DFT results

crystal  system  functional  remark  closest bonding distance of adsorbate Al to surface Cu [Å]
Al2Cl6 adsorbed on bare Cu(111)  coverage 1.14 per nm², intact  vdW-DF2  partly dissociated, with a bond stretched by over 18%; at best metastable, as a reacted form is lower in r2SCAN+rVV10  2.69